DFT results

Compound & Space group & System & Theory & Computed band gap [eV] \\
\hline
hexagonal Rh$_2$Ta & P6$_3$/mmc & - & PBEsol+DMFT & 0.00 \\
tetragonal PbHgSe$_2$ & P-4m2 & +2% equibiaxial strain in (110) & LDA+SOC & 0.00 \\
tetragonal GaYN$_2$ & P-4m2 & - & GLLB-SC & 1.56 \\
monoclinic SnAg$_4$Au & C2/m & - & HSE06 & 0.00 \\
BeHg2TeSe2 & Cmc21 & - & HISS & 1.53 \\
monoclinic BiHgOS & C2 & - & HSE06 & 2.48 \\
monoclinic Ge$_3$Si$_6$C & Cm & -1.5% uniaxial strain parallel to [001] & HSE06 & 0.58 \\
rhombohedral TaBiCaBaO$_6$ & R3 & - & PBEsol & 2.85 \\
orthorhombic Zn$_6$Cu$_2$Ag$_2$LuLa & Imm2 & (010) biaxial strain, ε$_∥$ = +1.6%, ε$_⊥$ = 0 & HSEsol & 0.00 \\
tetragonal Zn$_3$S$_2$Se & P-4m2 & - & RS-DDH & 3.04 \\
Y3CuO6 & P2/m & - & PBEsol+DMFT & 1.25 \\
trigonal ScLiSeTe & P3m1 & - & HSE06 & 1.86 \\